Calculated properties

| crystal | case | method | remark | gas-phase electronic part of the Gibbs energy barrier at 25 °C [kJ/mol] | continuum solvation part of the Gibbs energy barrier at 25 °C [kJ/mol] | zero-point part of the Gibbs energy barrier at 25 °C [kJ/mol] | thermal enthalpy part of the Gibbs energy barrier at 25 °C [kJ/mol] | entropic (-TΔS) part of the Gibbs energy barrier at 25 °C [kJ/mol] |
|---|---|---|---|---|---|---|---|---|
| the aqueous cleavage of the Ge-O bond of Ge(OH)3-OGe(OH)3 (a cluster model of GeO2) by HF | 2 further explicit waters, etchant at 1 mol/L, associative path | ωB97M-V/SMD//B3LYP-D4 | this method missed its lab check | -71.5 | 39.7 | 11.7 | -6.8 | 67.1 |
| aqueous cleavage of the In-O bond of In(OH)2(H2O)-OSn(OH)3 (a cluster model of an oxide of In, Ga, Zn or Sn, such as IGZO or ITO) by HF with H3O⁺ | 1 M pre-complexed etchant, +3 explicit H2O, new metal-ligand bond forms first | ωB97M-V/SMD//B3LYP-D4 | this method missed its lab check; the metal has fewer neighbors than in many solids, so may react far more easily than its film; the metal may hold too few waters; ωB97M-V's barriers on metals are below measured ones; forms with a further bridge, which can be much lower, were left out | 56.0 | 4.6 | -10.4 | 1.8 | -4.9 |
| H₃O⁺-mediated Si–O bond hydrolysis in Si(CH₃)₃–OH (low-k SiCOH cluster model) in aqueous solution | adduct-free direct pathway, 1 M etchant, 3 added explicit waters | ωB97M-V/SMD//B3LYP-D4 | this method missed its lab check; a lower path may exist; probably too high, as the hydronium must stay beside the bond | 7.1 | 12.6 | 4.2 | 4.7 | 38.2 |
| Zr–O bond cleavage in the zirconium silicate cluster model Zr(OH)₃–OSi(OH)₃ by aqueous H₂O₂ with the reagent's O–O bond left intact | 1 M etchant, 3 more waters treated explicitly, bond from the metal to the incoming group forms first | ωB97M-V/SMD//B3LYP-D4 | this method missed its lab check; the metal has fewer neighbors than in many solids, so may react far more easily than its film; the metal may hold too few waters; ωB97M-V's barriers on metals are below measured ones; forms with a further bridge, which can be much lower, were left out | 41.8 | 12.0 | -0.9 | -5.0 | 9.0 |